Simulation summary

| crystal | symmetry | system | method | ΔV/V [%] |
|---|---|---|---|---|
| zirconium titanate | P-4m2, no. 115 | at 2.5 GPa | DFT-PBEsol | -1.352 |
| Pt6GeSi2 | P31m | at 4 GPa | DFT-PBEsol | -2.075 |
| Mo1 Re1 S3 Te1 | P3m1, no. 156 | at 0.5 GPa | PBE+D3(BJ) | -1.059 |
| Al1 In2 O6 Sc1 | R3, no. 146 | at 15 GPa | DFT-PBEsol | -6.880 |
| Cd2 S1 Se1 | P4/mmm, no. 123 | at 4 GPa | DFT (LDA) | -4.161 |
| Al1 Cu2 In1 O4 | P-6m2, no. 187 | at 4 GPa | DFT-PBEsol | -2.668 |
| h-boron nitride | P6_3/mmc, no. 194 | at 1 GPa | rev-vdW-DF2 | -2.591 |
| Ag2 Au9 Cu1 In3 | P3m1, no. 156 | at 8 GPa | DFT-PBE | -6.987 |
| Al1 Ga1 | P4/mmm, no. 123 | at 4 GPa | DFT-PBE | -5.348 |
| C1 Pb1 Si1 Sn1 | P3m1, no. 156 | at 0.5 GPa | rev-vdW-DF2 | -0.746 |
| α-cristobalite silica | - | at 8 GPa | DFT-PBEsol | -26.07 |
| Ag2I3 | R-3c | at 8 GPa | DFT-PBE | -17.72 |
| YTaO4 | P-4m2 | at 10 GPa | DFT-PBEsol | -4.673 |
| Al3 As4 In3 N2 | P3m1, no. 156 | at 0.5 GPa | DFT-PBEsol | -0.650 |
| silver aluminate | R3m, no. 160 | at 1.5 GPa | DFT-PBE | -0.991 |
| Au4C3 | R-3m | at 7.5 GPa | DFT-PBEsol | -4.736 |
| rutile tin dioxide | P4_2/mnm, no. 136 | at 8 GPa | DFT-PBEsol | -3.799 |
| Co1 S3 Sb1 | P4mm, no. 99 | at 5 GPa | DFT-PBEsol | -6.438 |
| SrTiN2 | P4/nmm | at 20 GPa | DFT-PBEsol | -11.29 |
| Co2 Ir1 | P3m1, no. 156 | at 1.5 GPa | DFT-PBE | -0.620 |
| lead bismuth niobate | I4/mmm, no. 139 | at 16 GPa | PBE+D3(BJ) | -10.38 |
| Mo1 N2 V1 | P4/mmm, no. 123 | at 9 GPa | DFT-PBEsol | -2.512 |
| Re1 S3 Se1 Ti1 | P3m1, no. 156 | at 6 GPa | PBE+D3(BJ) | -8.923 |
| PbCdS2 | P3m1 | at 2 GPa | DFT-PBE | -4.639 |
| Al1 As3 B2 | P-3m1, no. 164 | at 1.5 GPa | PBE+D3(BJ) | -2.173 |
| Hf1 O6 Zr2 | I4/mmm, no. 139 | at 3 GPa | DFT-PBEsol | -1.114 |
| Mg1 S2 Sn1 | P4mm, no. 99 | at 2 GPa | rev-vdW-DF2 | -7.563 |
| In2 S1 Se1 | P-6m2, no. 187 | at 0.5 GPa | PBE+D3(BJ) | -1.738 |
| Cd1 P2 Zn2 | P-42m, no. 111 | at 15 GPa | DFT-PBEsol | -13.37 |
| Cs2Zn3N2Se | P6/mmm | at 3 GPa | DFT-PBE | -11.31 |
| Nb1 O5 Ta1 | I4mm, no. 107 | at 4 GPa | DFT-PBE | -2.771 |
| Al1 Ga3 | I4/mmm, no. 139 | at 8 GPa | DFT-PBE | -10.36 |